r2SCAN+rVV10 run on NH₄F·NH₃ (Pca2₁) finished: formation energy = -0.72 eV atom⁻¹
r²SCAN run on LaNi₄Al₈ (I4/mmm) finished: average Bader charge of La = 1.19 e, average Bader charge of Ni = -1.84 e, average Bader charge of Al = 0.77 e